| Formula | Case | Method | Remark | Result |
|---|---|---|---|---|
| gas-phase reaction TiBr4 + H2 → TiHBr3 + HBr | - | CCSD(T)//PBE0-D3(BJ) | not checked against measurements | one-step activation enthalpy at 298 K relative to the separated reactants 176.6 kJ/mol |
| the gas-phase addition MoO2Cl2 + SiH4 → MoH(O)(SiH3O)Cl2 | - | PBE0-D3(BJ)//ωB97X-D3(BJ) | not checked against measurements | singlet TS enthalpy relative to isolated reactants (T = 298 K) 75.3 kJ/mol |
| gas-phase ligand exchange Ru(C2H5)Cp(CO)2 + Al(CH3)2Cl → RuCpCl(CO)2 + Al(C2H5)(CH3)2 | - | r²SCAN-D4//ωB97X-D3(BJ) | not checked against measurements | singlet TS enthalpy relative to isolated reactants (T = 298 K) 122.0 kJ/mol |
| the gas-phase reaction HfCpCl3 + B(OH)(OSiH3)2 → Hf(OB(OSiH3)2)CpCl2 + HCl | second reactant: a molecular model of boron's hydroxyl; surface modeled: silica | PW6B95-D3(BJ)//ωB97X-D3(BJ) | not checked against measurements | singlet TS enthalpy relative to isolated reactants (T = 298 K) 23.0 kJ/mol |
| the gas-phase silylation MoOCl4 + SiH2Cl2 → MoO(SiHCl2)Cl3 + HCl | - | CCSD(T)//ωB97X-D3(BJ) (ωB97X-V for some structures) | not checked against measurements; its basis overbinds saddles with such heavy atoms, so the barrier is probably too low | singlet TS enthalpy relative to isolated reactants (T = 298 K) 126.3 kJ/mol |
| the gas-phase ligand exchange MoO2F2 + Si2H6 → MoH(O)2F + SiH3SiH2F | - | CCSD(T)//ωB97X-D3(BJ) | not checked against measurements; its basis overbinds saddles with such heavy atoms, so the barrier is probably too low | singlet TS enthalpy relative to isolated reactants (T = 298 K) 62.8 kJ/mol |
| TaBr5 + SiH2Cl2 → TaHBr4 + SiHBrCl2 (gas-phase ligand exchange) | - | r²SCAN-D4//ωB97X-D3(BJ) | not checked against measurements | singlet TS enthalpy relative to isolated reactants (T = 298 K) 63.9 kJ/mol |
| gas-phase reaction IrF5 + H2 → IrHF4 + HF | - | PBE0-D3(BJ) | not checked against measurements; oxidative addition wasn't searched | one-step activation enthalpy at 298 K relative to the separated reactants -8.7 kJ/mol; S(TS) − ΣS(separated reactants) at 298 K and 1 bar, one step -132 J/(mol K) |
| gas-phase reaction SiI2(CH3)2 → SiI2CH2 + CH4 | - | rev-vdW-DF2//PBE0-D3(BJ) | the same calculation in ωB97M-V missed its lab check on main-group barriers | transition-state enthalpy relative to reactants at 298 K, one step 347.2 kJ/mol |
| gas-phase reaction Mg(iPr-amd)2 + NH3 → Mg(NH2)(iPr-amd) + HiPr-amd | iPr-amd: N,N'-diisopropylacetamidinato | ωB97M(2)//PBE0-D3(BJ) | not checked against measurements; the saddle lies below the separated products; the reactants first form a complex; the barrier from the reactants' complex may be much higher | one-step activation enthalpy at 298 K relative to the separated reactants -7.1 kJ/mol |
| gas-phase reaction cyclo[CH(CH2CH3)CH2CH2CH2CH2CH2] → cyclo[C(CH2CH3)CH2CH2CH2CH2CH] + H2 | - | r²SCAN-D4//ωB97M-V | the same calculation in ωB97M-V missed its lab check on main-group barriers | transition-state enthalpy relative to reactants at 298 K, one step 415.4 kJ/mol |
| gas-phase reaction MoO2Cl2 + H2 → MoO2HCl + HCl | - | r²SCAN-D4//PBE0-D3(BJ) | not checked against measurements | one-step activation enthalpy at 298 K relative to the separated reactants 144.2 kJ/mol |
| the gas-phase reaction SnH3(SH) → SnH2 + H2S | - | CCSD(T)//PBE0-D3(BJ) | not checked against measurements | HTS − H_reactants at 298 K, single step 180.6 kJ/mol |
| gas-phase reaction Hf(CH3O)(MeCp)2(CH3) + cyclo[OSiH2OSiH2] → Hf(OSiH2OSiH2CH3)(CH3O)(MeCp)2 | second reactant: a molecular model of a siloxane ring of two Si; surface modeled: silica | r²SCAN-D4//ωB97X-D3(BJ) | not checked against measurements | singlet TS enthalpy relative to isolated reactants (T = 298 K) 26.1 kJ/mol |
| gas-phase reaction Si(NEtMe)4 → SiH(NEtMe)3 + MeN=CHMe | - | r²SCAN-D4//PBE0-D3(BJ) | not checked against measurements | HTS − H_reactants at 298 K, single step 296.5 kJ/mol |
| gas-phase reaction Zn(C2H5)(acac) → Zn(C2H5)(CH3) + CH3C(O)CHCO | acac: acetylacetonate | r²SCAN-D4//PBE0-D3(BJ) | the same calculation in ωB97M-V missed its lab check on main-group barriers; the saddle lies below the separated products; a bond opens before this saddle, over an unknown barrier | transition-state enthalpy relative to reactants at 298 K, one step 222.4 kJ/mol |
| vapor-phase oxidative addition (OA) step Pt(CH3)2(CO) + HCl → PtH(CH3)2Cl(CO) | - | PW6B95-D3(BJ)//ωB97X-D3(BJ) | the same calculation in ωB97M-V missed its lab check on activation energies | singlet TS enthalpy relative to isolated reactants (T = 298 K) 0.1 kJ/mol |
| gas-phase reaction Mg(NEt2)2 → MgH(NEt2) + EtN=CHMe | - | CCSD(T)//PBE0-D3(BJ) | not checked against measurements; the saddle lies below the separated products | HTS − H_reactants at 298 K, single step 127.8 kJ/mol |
| gas-phase reaction AlCl2(OiPr) → AlHCl2 + Me2CO | - | ωB97M-V//PBE0-D3(BJ) | not checked against measurements; the saddle lies below the separated products | HTS − H_reactants at 298 K, single step 117.5 kJ/mol; Δ‡G (one step, 298 K, 1 bar) 119 kJ/mol; Δ‡G (one step, 500 K, 1 bar) 119 kJ/mol; Δ‡G (one step, 700 K, 1 bar) 119 kJ/mol |
| reaction of ZrCl4 with SiH2Cl2 to form Zr(SiHCl2)Cl3 and HCl in the gas phase | - | PBE0-D3(BJ)//ωB97X-D3(BJ) | not checked against measurements; the saddle lies below the separated products | singlet TS enthalpy relative to isolated reactants (T = 298 K) 170.1 kJ/mol |
| gas-phase reaction BH2(NiPr2) → BH3 + iPrN=CMe2 | - | ωB97M(2)//PBE0-D3(BJ) | not checked against measurements; the saddle lies below the separated products | HTS − H_reactants at 298 K, single step 190.3 kJ/mol |
| gas-phase reaction Y(dmap)3 + H2O → Y(OH)(dmap)2 + Hdmap | dmap: 1-dimethylamino-2-propoxo | ωB97M-V//PBE0-D3(BJ) | not checked against measurements; the saddle lies below the separated products; the reactants first form a complex; the barrier from the reactants' complex may be much higher | one-step activation enthalpy at 298 K relative to the separated reactants -58.9 kJ/mol; activation Gibbs energy ΔG‡ at 298 K and 1 bar for a single step, with separated reactants as the zero of energy -9 kJ/mol; activation Gibbs energy ΔG‡ at 500 K and 1 bar for a single step, with separated reactants as the zero of energy 25 kJ/mol; activation Gibbs energy ΔG‡ at 700 K and 1 bar for a single step, with separated reactants as the zero of energy 57 kJ/mol |
| gas-phase reaction Ru(C2H5)Cp(CO) + C6H5OH → RuH(OC6H5)(C2H5)Cp(CO) | second reactant: a molecular model of a phenolic hydroxyl; surface modeled: an oxidised carbon mask, or a resist | ωB97M-V//ωB97X-D3(BJ) | not checked against measurements | singlet TS enthalpy relative to isolated reactants (T = 298 K) 86.1 kJ/mol |
| gas-phase oxidative addition Ir(EtCp) + H2O → IrH(EtCp)(OH) | - | PBE0-D3(BJ)//ωB97X-D3(BJ) | the same calculation in ωB97M-V missed its lab check on activation energies; strong spin-orbit coupling is left out | singlet TS enthalpy relative to isolated reactants (T = 298 K) -62.5 kJ/mol |